At the r²SCAN level, Co5Ir3 (C2/c) shows an energy of formation of 0.03 eV per atom.
At the r²SCAN level, DyAuGe (No. 186) shows an energy of formation of -0.93 eV per atom.
According to r²SCAN, MnRu<sub>2</sub>Al<sub>3</sub> (No. 123) has an energy of formation of -0.64 eV per atom.
According to r²SCAN+U+rVV10, tavorite LiV(PO<sub>4</sub>)F has an energy of formation of -2.73 eV per atom.
According to r²SCAN+U, Cu5O2(PO4)2 (P-1) has an energy of formation of -1.54 eV per atom.
According to r²SCAN, HoMnSn<sub>2</sub> (No. 11) has an energy of formation of -0.30 eV per atom.
At the r²SCAN level, NaCuS2 (Cccm) shows an energy of formation of -0.55 eV per atom.
According to r²SCAN+U, cryolite-type Na<sub>3</sub>CuF<sub>6</sub> (No. 14) has an energy of formation of -2.51 eV per atom.
According to r²SCAN, rock-salt HfN (Fm-3m) has an energy of formation of -1.88 eV per atom. When HfN (Fm-3m) is measured, the formation enthalpy is -369.3 kJ/mol, or -1.914 eV/atom (298 K).
According to r²SCAN, CsBiO<sub>2</sub> (No. 15) has an energy of formation of -1.45 eV per atom.
At the r²SCAN+rVV10 level, V<sub>5</sub>Ge (No. 131) shows an energy of formation of -0.29 eV per atom.
According to r²SCAN, CoPS (No. 61) has an energy of formation of -0.61 eV per atom.
At the r²SCAN level, VFe<sub>4</sub>Co (No. 123) shows an energy of formation of -0.13 eV per atom.
At the r²SCAN level, Ti5Sn3O (P63/mcm) shows an energy of formation of -0.92 eV per atom.
At the r²SCAN+U level, Mn1 O4 W1 (P2/c) shows an energy of formation of -2.25 eV per atom. Experiment gives Mn1 O4 W1 (P2/c) a formation enthalpy of -1306 kJ/mol, or -2.2557 eV/atom (298 K).
At the r²SCAN level, MnFe<sub>6</sub>Al<sub>3</sub> (No. 11) shows an energy of formation of -0.15 eV per atom.